Calculated properties

hydroxylated β-Ga2O3(010) with 5.8 terminal and 5.8 bridging OH/nm², reaction O-H* + ZrCp(NMe2)3 → O-Zr(C5H5)(NMe2)2* + HNMe2 (first ligand exchange), 1.37 nm² cell by r2SCAN+rVV10 (remark: not checked against measurements) → adsorption energy of the reactant before it reacts (negative values mean binding) -1.28 eV, energy change on going from the separated reactants to the separated products -1.48 eV, reaction energy for the lowest-energy site found, between separated reactants and separated products -2.05 eV, E_rxn with the gaseous product still adsorbed, relative to the separated reactants -1.78 eV, energy required to desorb the gaseous product 0.31 eV
β2(2×4) InAs (001) slab with an otherwise bare surface, reaction AsH2C(CH3)3(g) + CH3* → AsHC(CH3)3* + CH4(g) (exchange with a surface group; the molecule's H atom bonds to the surface group's C atom, and the rest of the molecule stays on the surface) at a surface In atom at the trench's edge, a neighbouring As bears H, 2.96 nm² cell by rev-vdW-DF2//r2SCAN+rVV10 (remark: not checked against measurements) → adsorption energy of the reactant before it reacts (negative values mean binding) -0.77 eV, energy change on going from the separated reactants to the separated products -0.76 eV, E_rxn with the gaseous product still adsorbed, relative to the separated reactants -0.96 eV, energy required to desorb the gaseous product 0.19 eV
Si(110), with one H on each top Si atom, etch step (*Si)Si(OH)3 + H2O(g) → *SiH + Si(OH)4(g) (H2O breaking the last Si-Si back bond; once the site has reacted with 2 H2O), 1.25 nm² cell by HSE06-D3(BJ)//r2SCAN+rVV10 with a ωB97M-V cluster correction (remark: not checked against measurements) → ΔE_ads prior to reaction (< 0 when bound) -0.46 eV
otherwise clean GaAs(001)-c(4×4)α, reaction H2(g) + Cl* → H* + HCl(g) (exchange with a surface group; the molecule's H atom bonds to the surface group's Cl atom, and the rest of the molecule stays on the surface) at a surface Ga atom, a neighbouring As bears H, the dimer is the middle one of its block, 1.28 nm² cell by rev-vdW-DF2//r2SCAN+rVV10 (remark: not checked against measurements) → adsorption energy of the reactant before it reacts (negative values mean binding) -0.07 eV, energy change on going from the separated reactants to the separated products 1.02 eV, E_rxn with the gaseous product still adsorbed, relative to the separated reactants 0.89 eV, energy required to desorb the gaseous product 0.14 eV
hydroxylated monoclinic HfO2(-111) with 2.3×10¹⁴ cm⁻² terminal and 2.3×10¹⁴ cm⁻² bridging OH groups, reaction O-H* + FeCp2 → O-Fe(C5H5)* + CpH (first ligand exchange), 1.31 nm² cell by rev-vdW-DF2//r2SCAN+rVV10 (remark: not checked against measurements) → adsorption energy of the reactant before it reacts (negative values mean binding) -0.67 eV, energy change on going from the separated reactants to the separated products 1.73 eV, reaction energy for the lowest-energy site found, between separated reactants and separated products 1.23 eV
otherwise H-terminated GaN(0001) slab with its in-plane lattice constants strained by −3.0%, reaction NH3(g) + CH3* → NH2* + CH4(g) (exchange with a surface group; the molecule's H atom bonds to the surface group's C atom, and the rest of the molecule stays on the surface) at a surface Ga atom, H on three top atoms in four, a neighbouring Ga bears H, 0.99 nm² cell by HSE06-D3(BJ)//r2SCAN+rVV10 (remark: not checked against measurements) → adsorption energy of the reactant before it reacts (negative values mean binding) -1.97 eV, energy change on going from the separated reactants to the separated products -0.82 eV, E_rxn with the gaseous product still adsorbed, relative to the separated reactants -0.60 eV
Ge(111), with one H on each top Ge atom, etch step (*Ge)GeHF2 + H2O(g) → *GeH + GeHF2(OH)(g) (H2O breaking the last Ge-Ge back bond), 1.25 nm² cell by RPBE//r2SCAN+rVV10 (remark: not checked against measurements) → ΔE_ads prior to reaction (< 0 when bound) 0.10 eV, ΣE(isolated products) − ΣE(isolated reactants) 0.11 eV, energy of reaction from infinitely separated reactants to surface-bound products prior to desorption 0.31 eV, E_des of the gaseous product -0.20 eV
unmodified anatase TiO2(001), etch step CH2F2(g) → CH2 (on 2 O) + 2 F (each on 1 Ti), with the surface's Ti-O and Ti-O parted (CH2F2 breaking its C-F bond), 1.28 nm² cell by RPBE//r2SCAN+rVV10 (remark: not checked against measurements; the surface is metastable, as it has a lower form) → ΔE_ads before reaction (negative if bound) 0.18 eV, reaction energy relative to the separated reactants -3.49 eV
otherwise H-saturated 4H-SiC(000-1), reaction SiF4(g) → SiF3* + F* (dissociative adsorption) at two neighbouring top atoms (bare C and bare C), 0.98 nm² cell by r2SCAN+rVV10 (remark: not checked against measurements) → adsorption energy of the reactant before it reacts (negative values mean binding) -0.32 eV, reaction energy from separated reactants to product -1.82 eV
amorphous Si3N4 surface bearing 4.3 fluorine atoms and 4.3 NH groups per square nanometer, etch step (*N)2SiF2 + ClF3(g) → (*N)SiF3 + *N(ClF2) (ClF3 breaking the Si-N back bond; once the site has reacted with 1 HF), at the Si that starts bonded to F at 1.58, F at 1.58, N at 1.72 and N at 1.74 Å, whose 1.72 Å bond breaks, 1.16 nm² cell by r2SCAN+rVV10 (remark: not checked against measurements; one patch of a glass that a learned potential made; one site of one small amorphous model; the surface is metastable, as it has a lower form) → ΔE_ads prior to reaction (< 0 when bound) -0.66 eV, energy of reaction from isolated reactants to product at the most favorable site sampled -2.54 eV
otherwise clean (11-20)-oriented InN surface, reaction H2O(g) + CH3* → OH* + CH4(g) (exchange with a surface group; the molecule's H atom bonds to the surface group's C atom, and the rest of the molecule stays on the surface) at a surface In atom, a neighbouring N bears H, 1.40 nm² cell by rev-vdW-DF2//r2SCAN+rVV10 (remark: not checked against measurements) → adsorption energy of the reactant before it reacts (negative values mean binding) -1.24 eV, energy change on going from the separated reactants to the separated products -0.20 eV
α-cristobalite SiO2(101) with a single-silanol density of 4.9 nm⁻², reaction Al-O-H* + Zr(NMe2)4 → Al-O-Zr(NMe2)3* + HNMe2 (next cycle's ligand exchange; following O-H* + AlMe3 → O-AlMe2* + CH4 and then O-AlMe2* + H2O → O-AlMe(OH)* + CH4 and then O-AlMe(OH)* + H2O → O-Al(OH)2* + CH4; the grafted Al is bonded to one O and one OH of the surface), 1.63 nm² cell by HSE06-D3(BJ)//r2SCAN+rVV10 (remark: not checked against measurements; includes a rearrangement of the surface; the starting surface has a lower form) → ΔE_ads of the pre-reaction complex (negative when bound) -2.31 eV
OH-covered wurtzite ZnO(0001) with 5.6 bridging OH groups per nm², reaction OH* + H2O2 → OOH* + H2O (surface group's replacement), 1.08 nm² cell by r2SCAN+rVV10 (remark: not checked against measurements; the polar slab has an unscreened field) → adsorption energy of the reactant before it reacts (negative values mean binding) -1.61 eV
β-ZrF4(100) with one added ZrF4 unit, ligand transfer F* + SiCl3(CH3) → Cl* + SiFCl2(CH3), which hands Cl to the added Zr atom (originally bonded to 6 F), 1.54 nm² cell by r2SCAN+rVV10 (remark: not checked against measurements) → ΔE_ads before reaction (negative if bound) -0.56 eV, energy change of reaction, separated reactants to products after desorption -0.07 eV, energy change from the separated reactants to the products as adsorbed, desorption not included -0.82 eV, E_des(product) 0.76 eV, net reaction energy including product desorption, relative to the separated reactants, for the lowest-energy surface form found -0.25 eV
BaF2 (111), ligand transfer F* + Hacac → acac* + HF, which hands acac to a top Ba atom (originally bonded to 7 F), 1.48 nm² cell by ωB97M-V//r2SCAN+rVV10 (remark: not checked against measurements) → ΔE_ads before reaction (negative if bound) -0.88 eV, energy change of reaction, separated reactants to products after desorption 0.16 eV, energy change from the separated reactants to the products as adsorbed, desorption not included -0.55 eV, E_des(product) 0.71 eV
HfF4(100), ligand transfer F* + AlCl2(CH3) → Cl* + AlFCl(CH3), which hands Cl to a top Hf atom (originally bonded to 6 F), 1.52 nm² cell by HSE06-D3(BJ)//r2SCAN+rVV10 (remark: not checked against measurements) → ΔE_ads before reaction (negative if bound) -1.72 eV, energy change of reaction, separated reactants to products after desorption -0.02 eV, energy change from the separated reactants to the products as adsorbed, desorption not included -1.85 eV, E_des(product) 1.83 eV
α-Al2O3(0001) hydroxylated to 15.3 bridging OH/nm², reaction O-H* + SnCl4 → O-SnCl3* + HCl (first ligand exchange), 1.37 nm² cell by HSE06-D3(BJ)//r2SCAN+rVV10 (remark: not checked against measurements) → ΔE_ads of the pre-reaction complex (negative when bound) -1.50 eV, final-state energy with the by-product desorbed, referenced to the isolated reactants -0.76 eV, net energy change from isolated reactants to isolated products at the most favorable site examined -1.22 eV, net energy change for adsorption plus surface reaction, starting from separated reactants and excluding product desorption -1.20 eV, ΔE_des (gaseous product) 0.44 eV
Si0.5Ge0.5(100)-(2×1), with one Cl on each dimer atom, etch step Cl2(g) → Cl (held as an anion, near the surface but with no covalent bond to it) + Cl (on the site's neighbour Ge and the site's own Si), with the surface's Ge-Si (the named bond) parted (the first reaction of Cl2 near the Si-Ge dimer bond of (*Ge)2(*GeCl)SiCl), near the site: one Ge that starts bonded to Cl at 2.16, Si at 2.40, Si at 2.41 and Si at 2.46 Å, 1.22 nm² cell by rev-vdW-DF2//r2SCAN+rVV10 (remark: not checked against measurements; one random arrangement of the alloy) → ΔE_ads prior to reaction (< 0 when bound) -0.21 eV, product energy relative to the separated reactants -0.28 eV
NH2/H-terminated AlN(10-10) (one NH2 per surface Al, one H per surface N), reaction N-H* + SiH2(NEt2)2 → N-SiH2(NEt2)* + HNEt2 (first ligand exchange), 0.93 nm² cell by HSE06-D3(BJ)//r2SCAN+rVV10 (remark: not checked against measurements) → ΔE_ads of the pre-reaction complex (negative when bound) -0.88 eV, final-state energy with the by-product desorbed, referenced to the isolated reactants -0.40 eV, net energy change from isolated reactants to isolated products at the most favorable site examined -0.61 eV, net energy change for adsorption plus surface reaction, starting from separated reactants and excluding product desorption -0.96 eV, ΔE_des (gaseous product) 0.56 eV
TiN(111) surface with every next-layer N site occupied by NH, reaction N-H* + SiH2(NEt2)2 → N-SiH2(NEt2)* + HNEt2 (first ligand exchange), 0.93 nm² cell by r2SCAN+rVV10 (remark: not checked against measurements) → adsorption energy of the reactant before it reacts (negative values mean binding) -0.84 eV, energy change on going from the separated reactants to the separated products 0.41 eV, reaction energy for the lowest-energy site found, between separated reactants and separated products -0.82 eV
LaCl3(10-10), ligand transfer Cl* + Sn(acac)2 → acac* + SnCl(acac), which hands acac to a top La atom (originally bonded to 8 Cl), 1.96 nm² cell by rev-vdW-DF2//r2SCAN+rVV10 (remark: not checked against measurements) → ΔE_ads before reaction (negative if bound) -1.12 eV, energy change of reaction, separated reactants to products after desorption -0.71 eV, energy change from the separated reactants to the products as adsorbed, desorption not included -1.50 eV, E_des(product) 0.80 eV
amorphous Ta2O5 with 4.7 OH per nm², reaction O-Zr(NMe2)3* + H2O → O-Zr(NMe2)2(OH)* + HNMe2 (co-reactant's ligand exchange; following O-H* + Zr(NMe2)4 → O-Zr(NMe2)3* + HNMe2; the grafted Zr is bonded to two O and one OH of the surface), 1.27 nm² cell by HSE06-D3(BJ)//r2SCAN+rVV10 (remark: not checked against measurements; one patch of a glass that a learned potential made; the reference surface relaxed to a lower form; the starting fragment isn't quite the equation's) → adsorption energy of the reactant before it reacts (negative values mean binding) -0.78 eV, reaction energy for the lowest-energy site found, between separated reactants and separated products -0.65 eV
LaF3(0001), ligand transfer F* + TiBr4 → Br* + TiFBr3, which hands Br to a top La atom (originally bonded to 9 F), 1.33 nm² cell by rev-vdW-DF2//r2SCAN+rVV10 (remark: not checked against measurements) → ΔE_ads before reaction (negative if bound) -0.95 eV
CuCl(110), ligand transfer Cl* + CH3COOH → CH3COO* + HCl, which hands CH3COO to a top Cu atom (originally bonded to 3 Cl), 1.60 nm² cell by RPBE//r2SCAN+rVV10 (remark: not checked against measurements; the whole slab distorted, so it may not be the real surface) → ΔE_ads before reaction (negative if bound) 0.00 eV, net reaction energy including product desorption, relative to the separated reactants, for the lowest-energy surface form found 0.91 eV